Simulation summary

| formula | space group | case | functional | remark | result |
|---|---|---|---|---|---|
| FeB2N3 | No. 155 | FM | PBEsol | - | maximum atom-resolved spin moment 0.696 μB |
| SrAl2HfO6 | No. 123 | - | PBEsol | - | effective mass of electrons 0.57 mₑ |
| Y4Bi3Sb | Pm-3m | - | PBE | - | lowest optical phonon frequency at Γ (imaginary shown as negative) 48.21 1/cm |
| ordered Hf0.25Zr0.25Ti0.5Si2 | No. 21 | - | PET-OMat-S (machine-learned potential) | - | V/N 15.4 Å^3/atom |
| In2GaPAs2 | No. 156 | - | PBEsol | - | single-crystal elastic constant C44 27.98 GPa |
| S | No. 154 | under biaxial strain of -0.75% in the (0001) plane | r2SCAN+D3(BJ) | - | hole effective mass m_h* harmonically averaged over directions 1.412 mₑ; total energy per atom referenced to zero strain 0.362 meV atom⁻¹; average of the two in-plane principal stresses (tension taken as positive) -0.199 GPa |
| Sc2Al3BN6 | P3m1 | - | r2SCAN | doubtful: it includes the strain energy of another functional's geometry | E_f -1.38 eV atom⁻¹ |
| NbP | No. 194 | starting from the wurtzite structure | r2SCAN | doubtful: the k-mesh, or the interpolation on it, may be too coarse | average DOS within approximately ±0.2 eV of the Fermi level 0.513 states/eV per atom; average electron speed at the Fermi level 3.586 10⁵ m/s |
| Zn6SeTe5 | P3m1 | +1% uniaxial strain along [1-100] | vdW-DF-cx | - | computed minimum direct energy gap 0.923 eV |
| In2Ga2SSe3 | P3m1 | - | PBE+D3(BJ) | without LO-TO splitting | ω_max(Γ) 302 1/cm |
| Zr2Fe3Ge | No. 194 | under biaxial strain of -3.6% in the (0001) plane | CHGNet 0.3.0 (machine-learned potential) | - | V/N 14.6 Å^3/atom |
| ordered Zr0.25Ti0.75O2 | No. 47 | - | PBEsol | - | computed E_gap 1.80 eV |